DFT results

| compound | symmetry | method | remark | alloy formation enthalpy from the Cm parent compounds ScIn3Al2N6 and ScIn3Ga2N6 [meV per atom] |
|---|---|---|---|---|
| ScIn3AlGaN6 | Cm | LDA | doubtful: it includes the strain energy of another functional's geometry | -0.105 |